Calculated properties

| formula | symmetry | case | theory | remark | result |
|---|---|---|---|---|---|
| clean (-111)-oriented monoclinic HfO2 surface | - | C atom (bonded to 3 H and C; one of 2 alike) of intact adsorbed Ru(EtCp)2, adsorbate coverage of 0.76 per nm² | HSE06 ΔSCF on r2SCAN+rVV10 geometries | not checked against measurements | core-level C 1s binding-energy shift (relative to C bonded to 3 H and C in gaseous Ru(EtCp)2) 0.03 eV |
| the reaction cyclo[C(CH2CH3)(O)CHCHCHCH]* → CH3CH2C(O)CHCHCHCH* on Ru(0001) | - | - | rev-vdW-DF2 | this method missed its lab check | activation energy from the adsorbed reactant 0.60 eV |
| β-Si3N4(0001) with 6.0 OH/nm² and 6.0 NH/nm² | - | MoO2Cl2 adsorbed on a full inhibitor layer of bis(dimethylamino)dimethylsilane (bound by SiMe2(NMe2)2 + H* → SiC4H12N* + C2H7N; 2.0 per nm²), less one molecule per cell,, in-plane cell area 1.50 nm², pressure of the gas 10 Pa | transition-state theory on optB88-vdW//r2SCAN+rVV10 | not checked against measurements; the slab has a lower form; with estimated vibrations | lg θeq for molecular adsorption at 400 °C, with no reactions considered -5.7 |
| an isolated pair of neutral Ru and Au atoms | - | lowest electronic state found, the interaction energy over the bare nuclei's repulsion | scalar-relativistic r2SCAN | not checked against measurements | Coulomb screening factor for atoms 0.9 Å apart 0.00770; Coulomb screening factor for atoms 1 Å apart 0.00522; Coulomb screening factor for atoms 1.1 Å apart 0.00357; Coulomb screening factor for atoms 1.2 Å apart 0.00246; Coulomb screening factor for atoms 1.3 Å apart 0.00170; Coulomb screening factor for atoms 1.4 Å apart 0.00116 |
| a-InGaZnO4 (cooling rate 270 K/ps) | - | Zn atom (bonded to 4 O and 1 H; to 4 O without the defect; 1.79 Å from the defect) at interstitial H (charge -1; as H on metal; nearest metals Zn at 1.6 Å, Zn at 1.8 Å, In at 2.7 Å, Zn at 3.2 Å and Zn at 3.6 Å) | DFT-r2SCAN | not checked against measurements; a learned potential made the glass; the structure isn't a minimum in HSE06; usually not the lowest form at this charge; without the cell's charged background, about 0.2 eV higher per unit of positive charge; with the core hole its sign may differ | initial-state Zn 1s core-level shift (CLS) from the mean Zn binding energy in the defect-free film 0.09 eV; initial-state ΔBE(Zn 1s) vs. the same atom without the defect -0.01 eV |
| neutral Si–O bond hydrolysis in Si(OSiH3)2F–OSiH3 (SiO2 cluster model) in water | - | microsolvated by 3 additional waters, in pure water, associative channel | DLPNO-CCSD(T)/CBS//B3LYP-D4 plus ωB97M-V/SMD solvation | this method missed its lab check; in ωB97M-V/SMD it lies below a neighboring minimum, so is no barrier from that side | free energy of the H-transfer transition state TS3 relative to the isolated reactants at 25 °C 68.9 kJ mol⁻¹ |
| hcp calcium | - | crystal structure from r2SCAN | DFT-HSE06 | - | ρλ along the a axis at constant λ 15.1 ×10⁻¹⁶ Ω m²; ρ₀λ product along c (constant mean free path approximation) 13.1 ×10⁻¹⁶ Ω m²; ρ0λ from the directionally averaged conductivity in the constant-mean-free-path approximation 14.4 ×10⁻¹⁶ Ω m² |
| 2H-tungsten diselenide | No. 194 | complex of a vacancy on the Se sublattice and N on the Se site, 2H polytype, at the measured lattice, charge -1, atom: N with 3 W at 1.99 to 2.05 Å, part of the defect | PBEsol ΔSCF on r2SCAN geometries | such values missed their lab check; the ground state's spin is unsure | ΔEB(N 1s) relative to N_Se (q = -1) 0.12 eV |
| gas-phase ligand-exchange reaction TiF4 + SiH3N(CH3)2 → Ti(N(CH3)2)F3 + SiH3F | - | - | PBE0-D3(BJ)//ωB97X-D3(BJ) | not checked against measurements | enthalpy of activation at 298 K (singlet pathway, from separated reactants) 3.1 kJ mol⁻¹ |
| zinc-blende gallium phosphide | No. 216 | phosphorus–gallium divacancy, charge +2, spin 1, about Cs symmetry, nucleus: P with 3 Ga at 2.35 to 2.36 Å, 3.67 Å from the atom with the most spin, mean of 2 alike | r2SCAN on HSE06 geometries | - | Voronoi atomic spin population ρ 0.390 electrons |
| (111)-oriented TiN with O on every N site of the next growth layer and H attached to one of every three such O atoms | - | F atom (in F4S, which has no bond to the surface; bonded to S; accepting an H bond from O; one of 2 alike) of reacted SF6 (split into F4S (with no bond to the surface) and 2 × F (on Ti)), adsorbate coverage of 1.08 per nm² | PBEsol ΔSCF on r2SCAN+rVV10 geometries | not checked against measurements; an idealized termination; other products may be lower; a charge-transfer final state, so the main line may lie higher | F 1s XPS chemical shift referenced to F bonded to S in the free SF6 molecule after addition of the adsorbate-free surface's work function -5.82 eV |
| quartz (silica) | No. 154 | complex of N on the O site and Al on the Si site, charge 0, spin 1, about C1 symmetry, nucleus: O with 2 Si at 1.59 to 1.62 Å, 2.61 Å from the atom with the most spin | DFT-HSE06 | - | smallest-magnitude principal value of the ¹⁷O hyperfine tensor -5.64 MHz; oxygen-17 hyperfine interaction tensor eigenvalue with the middle absolute value -6.71 MHz; largest-magnitude principal value of the ¹⁷O hyperfine tensor -14.5 MHz; core correction A1c to the ¹⁷O Fermi-contact hyperfine coupling 2.34 MHz |